Task: estimate the RPBE result for Bi at the bcc Mo Σ3(110) twist grain boundary (one solute atom per 0.84 nm²) (remark: only its sign in r2SCAN was checked against measurements).
Answer: Rice-Wang strengthening energy per solute atom (positive = strengthening, negative = embrittling), solute in its most stable site on either fracture surface -3.76 eV

Q: What does r²SCAN+rVV10 give for sphalerite-type AlN with P on 2.08% of the anion positions (stress-free, Al48PN47 cell) (remark: not checked against measurements)?
A: The lattice parameter a is 4.388 Å.

Q: What does PBEsol + non-self-consistent spin-orbit coupling on rescaled r²SCAN geometries give for a freestanding 0.64 nm thick membrane with (111) surface orientation, made of cubic TaC [Fm-3m] (5 atomic layers, both faces Ta-terminated)?
A: The electronic density of states at the Fermi energy, N(EF) is 0.706 states/(eV atom).

Q: What does rev-vdW-DF2 give for the band of the O-H stretch of hydrogen-bonded OH bonded to Si (one mode per cell) at the reacting site after the step Ta-O-H* + HfCl4 → Ta-O-HfCl3* + HCl (earlier: TaCl5 binds at O-H and loses Cl as HCl, then H2O replaces the grafted group's Cl with OH, releasing HCl (four times)) on α-cristobalite SiO2(101) with 4.9 single silanols per nm² (1.6 nm² cell) (remark: such values missed their lab check in r2SCAN+rVV10; the product may have lower forms)?
A: The vibrational frequency in the harmonic approximation is 3346 cm⁻¹.

Q: What does LAK + Landauer transport give for Cu at the Σ3 (112)[1-10] symmetric tilt grain boundary (coherent twin) in bcc W (substituting for W, 2.71 solute atoms per nm²) (remark: the same calculation in r2SCAN missed its lab check on pure metals' clean boundaries; may not be converged)?
A: The solute-induced increase in specific grain boundary resistance is 0.44 fΩ m², the specific resistance is 1.54 fΩ m², the average reflection probability R is 53.0 % and the Landauer G/A is 0.3439 ×10¹⁵ S/m².

Q: What does DFT-r2SCAN give for Fe on C's site in ZrC [Fm-3m] (remark: not checked against measurements)?
A: The defect formation energy of dissolved Fe, carbon chemical potential from diamond, Fe from its bulk is 5.35 eV.

Q: What does r²SCAN+rVV10 give for the reaction N(surface) + H2O(g) + 1/2 H2(g) → O(surface) + NH3(g) on initially bare NbN(100) with 2.6 × 10¹⁴ N cm⁻² replaced by O (0.78 nm² cell) (remark: not checked against measurements; a rebuilt layer, which a real surface needn't reach)?
A: The mean differential reaction energy over the range from zero to this coverage is -0.36 eV and the avg. reaction energy, initial coverage 1.3 nm⁻², final coverage as stated is -0.44 eV.

Q: What does PBEsol ΔSCF on r²SCAN+rVV10 geometries give for an F atom (in a molecule with no bond to the surface; bonded to C; F-C 1.31 Å; one of 4 alike) of intact adsorbed hexafluorobutadiene on a-Al2O3 with OH coverage of 7.2 nm⁻² (coverage 0.90 per nm²) (remark: not checked against measurements; one small patch, and a learned potential made the glass; the surface is metastable, as it has a lower form)?
A: The F 1s CLS relative to the F atom bonded to C in gas-phase C4F6, d(F–C) 1.31 Å is -1.42 eV.

Task: estimate the LAK on r²SCAN geometries result for an O atom (neighbours In at 2.09 Å (which has 5 O), In at 2.16 Å (6 O), In at 2.21 Å (5 O); 2.58 Å from the defect) at interstitial H (charge -1; as H on metal; nearest metals In at 1.7 Å, In at 2.0 Å, In at 3.0 Å, In at 3.3 Å and In at 3.4 Å) in non-crystalline In-Ga oxide of metal composition In:Ga = 3:1 (remark: such values missed their lab check; a learned potential made the glass; usually not the lowest form at this charge).
Answer: ¹⁷O quadrupole coupling constant (C_Q) 3.99 MHz and ηQ 0.38

Q: What does rev-vdW-DF2//r²SCAN+rVV10 give for the reaction Hf(OH)3* + F* → Hf vacancy + HfF(OH)3(g) at a top Hf atom (originally bonded to 6 F) on (100) HfF4 (1.52 nm² cell) (remark: not checked against measurements)?
A: The energy cost of releasing the etch product from the surface into the gas phase is 3.50 eV.

Q: What does r²SCAN on HSE06 geometries give for Sr_Ga in monoclinic Ga2O3 (charge 0, spin 1/2, on the Ga site with 6 O at a mean 2.00 Å, about C1 symmetry, nucleus: Ga with 4 O at 1.81 to 1.90 Å, 1.9 Å from the atom with the most spin) (remark: a lower, rearranged state exists; the isotropic part lacks core polarization; in a test radical the isotropic part was over 25% off the all-electron value)?
A: The isotropic hf interaction constant a of ⁶⁹Ga is -63.5 MHz and the Ga-69 dipolar hyperfine constant A_dip (A∥ = A_iso + 2A_dip) is 1.16 MHz.

Task: estimate the r²SCAN ΔSCF on r²SCAN+rVV10 geometries result for an N atom (bonded to N and C) of intact adsorbed benzotriazole on pristine anatase TiO2(101) (coverage 0.86 per nm²) (remark: its lab check passed, but had no case like this).
Answer: N 1s BE (vs. E_vac of the adsorbate-free surface, one-point calibration to experiment) 405.00 eV

Q: What does LAK on r²SCAN geometries give for a Zn atom (bonded to 4 O; 2.85 Å from the defect) at interstitial H (charge -1; as a hydroxyl; nearest metals Zn at 2.3 Å, Zn at 2.4 Å, Ga at 2.6 Å, Zn at 2.9 Å and Ga at 2.9 Å) in non-crystalline Ga-Zn oxide of metal composition Ga:Zn = 1:1 (remark: such values missed their lab check; a learned potential made the glass; metals trap two of the electrons; includes a lasting rearrangement of the glass)?
A: The ⁶⁷Zn quadrupolar coupling constant C_Q is 23.2 MHz.

Task: estimate the DD-PBE0 on HSE06 geometries result for Zn_i in α-Ge (at the measured lattice, charge +1, spin 1/2, about Td symmetry, nucleus: Ge with 4 Ge at 2.44 to 2.45 Å, 4.71 Å from the atom with the most spin, mean of 12 alike) (remark: probably depends on the cell's size; the isotropic part lacks core polarization).
Answer: ⁷³Ge isotropic HF parameter a -3.18 MHz and ⁷³Ge dipolar hyperfine constant T (A∥ = a_iso + 2T) -0.36 MHz

Task: estimate the optB88-vdW//rev-vdW-DF2 result for the reaction AlH(Me-amd)* → Al(Me-amd)* + H* on Al-terminated Ni2Al3(10-11) (Me-amd: N,N'-dimethylacetamidinate) (remark: the same calculation in rev-vdW-DF2 missed its lab check).
Answer: activation energy from the adsorbed reactant 1.10 eV

Q: What does PBEsol on HSE06 geometries give for the (N_As + O_As) complex in cubic GaAs (charge 0, spin 1/2, about Cs symmetry, nucleus: N with 4 Ga at 2.03 to 2.07 Å, part of the defect, 2.07 Å from the atom with the most spin) (remark: this charge is never the stable one)?
A: The isotropic ¹⁴N hfcc is 30.4 MHz, the ¹⁴N anisotropic hyperfine constant b (A∥ = a + 2b) is 3.14 MHz, the ¹⁴N nuclear quadrupole coupling constant is -0.27 MHz and the integrated spin magnetization in the atom's Voronoi volume is 0.077 electrons.

Task: estimate the HSE06 at r²SCAN's lattice result for N_Ga in wurtzite GaN (charge +3, Cs symmetry, local vibrational mode: the 3rd highest of 6).
Answer: vibrational frequency in the harmonic approximation 920 cm⁻¹

Q: What does r²SCAN+rVV10 give for a shorted capacitor of polar (Pca21) Hf0.5Zr0.5O2 (111) between Pt(111) electrodes (6 cation planes thick, ordered alloy, fcc Pt strained to fit the film, abrupt single-domain model, polarization counted from cubic fluorite, with 1/2 N added for each outermost cation at its top interface, at the bottom electrode) (remark: this method missed its lab check; an electrode reconstructed; includes any change in the interface's bonding)?
A: The electron barrier change ΔΦn upon polarization switching (away from the electrode minus toward it) is -0.02 eV and the effective screening length of the electrodes is -0.003 Å.

Q: What does DFT-r2SCAN give for an O atom (bonded to 3 Zn; 2.98 Å from the defect) at interstitial H (charge +1; as a hydroxyl; nearest metals Zn at 2.5 Å, Ga at 2.5 Å, Zn at 2.6 Å, Zn at 2.9 Å and Zn at 3.1 Å) in non-crystalline Ga-Zn oxide of metal composition Ga:Zn = 1:2 (remark: such values missed their lab check; a learned potential made the glass)?
A: The ¹⁷O quadrupole coupling constant (C_Q) is 4.39 MHz and the ηQ is 0.35.

Q: What does harmonic transition-state theory on RPBE//rev-vdW-DF2 give for the reaction IrCp(CO)2* → Ir(CO)2* + (Cp)* on Ir(111) precovered with 5.6 NH per nm² (1.61 nm² cell) (remark: the layer has a lower arrangement that the search missed; the barrier may be too high, as the path starts above the reactants' lowest state; counts from the reactant's rearranged layer; the top may be too high, as its layer is in a higher form than the reactant's; the search may have missed a lower arrangement of the layer; no saddle was found on the path; may be too fast, as any rise to the separated fragments isn't counted)?
A: The log₁₀ of the reaction probability per gas-surface collision at 300 °C, without blocking by the layer is -21.6.

Task: estimate the HSE06 ΔSCF on r²SCAN geometries result for an O atom (neighbours Ga at 1.85 Å (which has 5 O), In at 2.09 Å (4 O), In at 2.12 Å (6 O); 3.87 Å from the defect) at interstitial H (charge -1; as H on metal; nearest metals Ga at 1.6 Å, In at 2.0 Å, Zn at 3.0 Å, Ga at 3.1 Å and In at 3.5 Å) in a-In–Ga–Zn–O with cation ratio In:Ga:Zn = 2:3:1 (remark: not checked against measurements; a learned potential made the glass; usually not the lowest form at this charge; includes a lasting rearrangement of the glass; without the cell's charged background, about 0.2 eV higher per unit of positive charge).
Answer: oxygen 1s core-level binding energy minus its mean value in the film without defects -0.68 eV

Q: What does DFT-HSE06 give for Ca on Y's site in cubic Y2O3 [Ia-3] (on the Y site with 6 O neighbours at a mean 2.28 Å, net spin 1 μB at charge 0 and 0 μB at charge -1) (remark: the same atoms are lower as another defect)?
A: The ΔQ (0/-1) is 2.66 amu^½ Å and the peak atomic displacement for the 0/-1 charge-state pair is 0.15 Å.

Task: estimate the DFT-r2SCAN result for an H atom (neighbours Zn at 1.70 Å (which has 4 O), Zn at 1.74 Å (4 O), In at 2.39 Å (3 O); nearest O at 2.74 and 2.82 Å) at an O vacancy holding one H (charge -1; as H on metal; the missing O was bonded to 2 In and 1 Zn; nearest metals In at 1.4 Å, In at 2.0 Å, Zn at 3.1 Å, Zn at 3.2 Å and In at 3.7 Å) in non-crystalline In-Zn oxide of metal composition In:Zn = 2:1 (remark: such values missed their lab check, which had only other elements; a learned potential made the glass; metals trap two of the electrons, and in HSE06 such forms are almost never as stable as charge +1; includes a lasting rearrangement of the glass; the sign means little, as η is near 1).
Answer: ²H quadrupolar coupling constant (C_Q) -0.041 MHz and ηQ 0.95

Q: What does DFT-HSE06 give for Nb on Hf's site next to a vacancy of O in monoclinic HfO2 [P21/c] (charge -3, spin 1, on the O site with 3 Hf at a mean 2.08 Å, about C1 symmetry, nucleus: O with 2 Hf at 1.98 to 2.05 Å and 1 Nb at 2.17 Å, 2.17 Å from the atom with the most spin) (remark: the ground state is unsure)?
A: The Np↑ − Np↓ in the atom's PAW sphere is 0.004 electrons.

Task: estimate the HISS result for the (In_Si + O_i) complex in diamond cubic Si [Fd-3m] (net spin 1 μB at charge 0 and 0 μB at charge -1) (remark: the pair isn't bound at some charges; this method missed its lab check).
Answer: (0/−1) acceptor level above the valence band 0.49 eV and (0/−1) acceptor level below the conduction band 0.93 eV

Task: estimate the rev-vdW-DF2 result for AlCl2I* → AlCl2* + I* on Al/Cu-terminated θ-CuAl2(101) (remark: this method missed its lab check).
Answer: activation energy from the adsorbed reactant 0.12 eV and energy of the activated complex relative to the reactant in the gas phase -1.58 eV

Q: What does r²SCAN on HSE06 geometries give for the (Sn_Ge + H_i) complex in zinc-blende Si0.5Ge0.5 (an ordered alloy, charge 0, spin 1/2, about C3v symmetry, nucleus: Si with 1 H at 1.56 Å, 3 Ge at 2.39 Å and 1 Sn at 2.85 Å, 2.85 Å from the atom with the most spin) (remark: this charge is never the stable one; sensitive to the k-mesh)?
A: The integrated spin magnetization in the atom's Voronoi volume is 0.045 electrons.

Q: What does optB88-vdW//rev-vdW-DF2 give for H elimination from adsorbed SiH3CH3 to adsorbed SiH2CH3 on Si-terminated RhSi(011) (MnP-type, lattice axes b < a < c) carrying 20.2 Rh/nm² (1.58 nm² cell) (remark: the same calculation in rev-vdW-DF2 missed its lab check on clean surfaces' barriers; the saddle has no imaginary mode on a rigid slab; the saddle is mainly another motion than the bond's breaking; further bonds break past the saddle; it binds differently on the clean surface)?
A: The transition-state energy relative to that on the clean surface, both referenced to the gas phase is -0.66 eV.

Q: What does r²SCAN+rVV10 give for an m-Hf0.5Zr0.5O2 (-111) slab in vacuum (P21/c, 6 cation layers) (Hf and Zr in alternate planes, bare, doped with 2 Sm for Hf and 1 O vacancy per 44 Å² cell, dopants in the second cation layer) (remark: not checked against measurements; includes a move of the O vacancy to the surface)?
A: The mean doping-induced bond-vector change in cation layer 1 from the dopant-side face is 0.80 Å, the mean doping-induced bond-vector change in cation layer 2 from the dopant-side face is 0.54 Å, the mean doping-induced bond-vector change in cation layer 3 from the dopant-side face is 0.24 Å, the mean doping-induced bond-vector change in cation layer 4 from the dopant-side face is 0.11 Å, the mean doping-induced bond-vector change in cation layer 5 from the dopant-side face is 0.06 Å and the mean doping-induced bond-vector change in cation layer 6 from the dopant-side face is 0.04 Å.

Q: What does LAK on r²SCAN geometries give for the nearest metal to an H on metal at interstitial H (charge -1) in a-In–Ga–Zn–O with cation ratio In:Ga:Zn = 1:2:1 (remark: such values missed their lab check, which had only other elements; a learned potential made the glass; some sites include a lasting rearrangement of the glass; most sites probably have a lower form)?
A: The ¹¹⁵In C_Q magnitude (mean of 4 In sites) is 381 MHz, the min abs(C_Q) for ¹¹⁵In over 4 sites where that atom is In is 318 MHz, the ¹¹⁵In quadrupole coupling e²qQ/h (C_Q), largest magnitude among 4 sites occupied by In is 474 MHz and the 1σ spread in the magnitude of C_Q(¹¹⁵In) across 4 In sites is 75 MHz.

Task: estimate the r²SCAN+rVV10 result for monolayer α-In2Se3-type Ga2Se2Te whose planes run Se, Ga, Se, Ga, Te from the bottom (the polar form is the one with its fourfold metal below, uniform polarization reversal at fixed lattice, starting with the fourfold metal below and sixfold above, s is the path length over all atoms) (remark: not checked against measurements; the gap closes away from the polar form, so it's sensitive to the k-mesh).
Answer: energy relative to the starting structure at path length s = 4.71 Å 22.9 meV per 5-atom cell

Task: estimate the DFT-r2SCAN result for an O atom (bonded to 2 In and 2 Zn; 3.24 Å from the defect) at interstitial H (charge -1; as H on metal; nearest metals Zn at 1.7 Å, In at 1.9 Å, Zn at 2.5 Å, Ga at 2.9 Å and In at 3.2 Å) in a-In–Ga–Zn–O with cation ratio In:Ga:Zn = 5:1:3 (remark: such values missed their lab check; a learned potential made the glass; usually not the lowest form at this charge).
Answer: ¹⁷O quadrupole coupling constant (C_Q) 2.81 MHz and ηQ 0.14